Calculated properties

Q: What does SevenNet-l3i5 (machine-learned potential) give for Hf5NbPd2 (I4/mmm, #139)?
A: The formation energy is -0.42 eV per atom.

Task: estimate the DFT-r2SCAN result for Zn2CdGe3As6 (C2, #5).
Answer: density of states within about 0.4 eV of the Fermi level 0.096 states/eV per atom, highest zone-centre vibration of the computed cell 278.9 cm⁻¹ and energy of mixing from ZnGeAs2 and CdGeAs2 in the P-4m2 structure 6.616 meV/atom

Q: What does DFT-PBEsol give for Mg8Te7O (P3m1, #156)?
A: The volume is 29.3 Å³ per atom.

Q: What does PET-MAD-S 1.6 (machine-learned potential) give for Ti3MoAl2 (P4/mmm, #123)?
A: The bulk modulus is 120 GPa.

Q: What does DFT-PBEsol give for NaCaSeCl (R3m, #160)?
A: The shear modulus (Hill average) is 15.75 GPa, the Young's modulus (Hill average) is 39.89 GPa, the elastic constant C11 is 59.04 GPa, the elastic constant C12 is 20.33 GPa and the elastic constant C13 is 16.45 GPa.

Task: estimate the PET-MAD-S 1.6 (machine-learned potential) result for NiPtPd8Bi2 (C2/m, #12) (P = 1.5 GPa) (remark: without LO-TO splitting).
Answer: highest zone-center phonon 191 cm⁻¹

Task: estimate the DFT-r2SCAN result for YNi2Zn (R-3m).
Answer: resistivity times mean free path, ρλ (in the basal plane) 9.062 10⁻¹⁶ Ω m² and resistivity times mean free path, ρλ (along c) 21.27 10⁻¹⁶ Ω m²

Q: What does MACE-MPA-0 (machine-learned potential) give for Ta2NbAu6Ga3 (Cmmm)?
A: The formation energy is -0.11 eV per atom.

Task: estimate the PET-OMat-S (machine-learned potential) result for HfZrSn (I4mm, #107).
Answer: bulk modulus 104 GPa

Task: estimate the HISS result for Cd2SSe (I41/amd) (+0.75% biaxial strain in the (001) plane).
Answer: calculated smallest direct gap 1.857 eV, energy relative to the unstrained cell 0.984 meV/atom and mean in-plane stress, positive in tension 0.967 GPa

Q: What does DFT-HSE06 give for WGe (P213, #198) (remark: without LO-TO splitting)?
A: The highest zone-center phonon is 301 cm⁻¹.

Task: estimate the WC result for Na3As (Pm-3m, #221).
Answer: lowest optical phonon at the zone centre (negative if imaginary) 65.90 cm⁻¹

Q: What does BEEF-vdW give for Au2AgCu (Immm)?
A: The formation energy is -0.01 eV per atom.

Q: What does HSE06+D3(BJ) give for Cd2Cl3Br (Pmm2)?
A: The bulk modulus is 24 GPa.

Q: What does r²SCAN+rVV10+SOC give for La4NiPt3Si4 (C2, #5) (P = 1 GPa)?
A: The density of states within about 0.4 eV of the Fermi level is 0.637 states/eV per atom.

Task: estimate the DFT-PBEsol result for PtZnF4 (I-4, #82) (lattice parameters set to PdZnF4 values).
Answer: lowest optical phonon at the zone centre (negative if imaginary) 94.83 cm⁻¹